{"compound": "chalcopyrite lithium indium telluride(110) slab", "space_group": "I-42d", "system": "6.9-Å-thick slab", "method": "PET-OMat-S (machine-learned potential)", "surface energy γ [J m⁻²]": 0.3}
{"compound": "monoclinic Zr₂SnGeSi₂N₈", "space_group": "Pm", "method": "AM05", "remark": "doubtful: it includes the strain energy of another functional's geometry", "energy relative to the composition-weighted average of Sn₃GeSi₂N₈ and Zr₃GeSi₂N₈ in their Pm forms [meV/atom]": -2.166}